Simulation summary

With HSE06, we obtain for H_ad–Hf_Mo complex, free-standing 2H-phase MoS2 single layer (remark: the same atoms are lower as another defect; not checked against measurements) a pair binding energy for neutral pair from neutral constituents (positive if bound) of 1.54 eV.
Calculations on W–S divacancy in freestanding monolayer 2H-WS2 with r2SCAN+rVV10 (remark: not checked against measurements) yield a pair binding energy for neutral pair from neutral constituents (positive if bound) of 2.03 eV.
With r2SCAN, we obtain for Hf-Si divacancy in Hf2Si (I4/mcm) (remark: not checked against measurements) a pair binding energy for Si vacancy and Hf vacancy (positive if bound) of 0.57 eV.
Calculations on Os-Si divacancy in OsSi (Pm-3m) with RPBE (remark: not checked against measurements) yield a pair binding energy for Si vacancy and Os vacancy (positive if bound) of -0.10 eV.
With RPBE, we obtain for Al on Mo's site paired with one Mo vacancy in intermetallic Mo3Al (Pm-3n, no. 223) (remark: not checked against measurements) a pair binding energy for Mo vacancy and Al on Mo's site (positive if bound) of 0.65 eV.
Calculations on Ta-Si divacancy in ditantalum silicide (I4/mcm, no. 140) with RPBE (remark: not checked against measurements) yield a pair binding energy for Si vacancy and Ta vacancy (positive if bound) of 0.12 eV.
With r2SCAN, we obtain for Zr-Si divacancy in ZrSi (Cmcm) (remark: not checked against measurements) a pair binding energy for Si vacancy and Zr vacancy (positive if bound) of 0.66 eV.
With r2SCAN+rVV10, we obtain for Sb on In's site beside a vacancy of Se in free-standing monolayer InSe (remark: not checked against measurements) a pair binding energy for neutral pair from neutral constituents (positive if bound) of 1.25 eV.
With r2SCAN, we obtain for Al-Li divacancy in intermetallic Al3Li (Pm-3m, no. 221) (remark: not checked against measurements; its lowest form is 2 × Li vacancy plus Li on Al's site) a pair binding energy for Li vacancy and Al vacancy (positive if bound) of 0.00 eV.
Calculations on substitutional Mn on the W site next to Se vacancy in freestanding 2H-WSe2 monolayer with r2SCAN+rVV10 (remark: not checked against measurements) yield a pair binding energy for neutral pair from neutral constituents (positive if bound) of 0.92 eV.
With PBEsol, we obtain for Sc-Si divacancy in ScSi (Cmcm) (remark: not checked against measurements) a pair binding energy for Si vacancy and Sc vacancy (positive if bound) of 0.82 eV.
Calculations on Cu-Al divacancy in copper dialuminide (I4/mcm, no. 140) with RPBE (remark: not checked against measurements) yield a pair binding energy for Al vacancy and Cu vacancy (positive if bound) of 0.05 eV.